First-principles data

Calculations on negative charge carriers (e⁻) in orthorhombic Rb2CrO4 (Pnma) with r2SCAN + SOC (remark: The electrons are so heavy that they may hop rather than move in bands, which the calculation assumes) yield a peak τ-scaled power factor σS²/τ at 300 K of 6.8 ×10¹⁰ W/(m K² s), a peak τ-scaled power factor σS²/τ at 600 K of 6.1 ×10¹⁰ W/(m K² s) and a peak τ-scaled power factor σS²/τ at 900 K of 5.0 ×10¹⁰ W/(m K² s).
Calculations on negative charge carriers (e⁻) in orthorhombic In3AlF6 (Fmmm) with HSE06 + SOC yield a peak τ-scaled power factor σS²/τ at 300 K of 21 ×10¹⁰ W/(m K² s), a peak τ-scaled power factor σS²/τ at 600 K of 48 ×10¹⁰ W/(m K² s) and a peak τ-scaled power factor σS²/τ at 900 K of 74 ×10¹⁰ W/(m K² s).